| compound | space group | system | theory | remark | result |
|---|---|---|---|---|---|
| Al1 Cu1 Pd2 | No. 139 | (100)-oriented surface, 12.0 Å film | WC | doubtful | density of states within about 0.2 eV of the Fermi level 0.330 states/eV per atom |
| Ag2 Au1 Pt1 | No. 12 | - | DFT-r2SCAN | - | density of states within about 0.2 eV of the Fermi level 0.358 states/eV per atom; mean Fermi velocity 8.480 10⁵ m/s |
| Hf1 N1 Zr2 | No. 71 | - | DFT-r2SCAN | - | density of states within about 0.2 eV of the Fermi level 0.476 states/eV per atom; mean Fermi velocity 4.066 10⁵ m/s |
| Ag1 Mg4 Sc3 | No. 123 | - | DFT (LDA) | - | density of states within about 0.2 eV of the Fermi level 0.964 states/eV per atom |
| Au2 Gd1 Si2 | No. 139 | - | PBEsol+SOC | - | density of states within about 0.2 eV of the Fermi level 0.416 states/eV per atom; largest spin moment on one atom 6.698 μB; largest orbital moment on one atom, in size 0.107 μB |
| Ge6 Mo2 W1 | No. 71 | (010)-oriented surface, 4.1 Å film | DFT-r2SCAN | - | density of states within about 0.2 eV of the Fermi level 1.122 states/eV per atom |
| Al1 Gd1 Ni1 | No. 189 | (10-10)-oriented surface, 17.7 Å film | DFT-PBEsol | - | density of states within about 0.2 eV of the Fermi level 0.850 states/eV per atom; spin polarisation near the Fermi level 2.23 %; largest spin moment on one atom 7.037 μB |
| N4 Y1 Zr4 | No. 87 | (001)-oriented surface, 6.8 Å film | WC | - | density of states within about 0.2 eV of the Fermi level 0.364 states/eV per atom |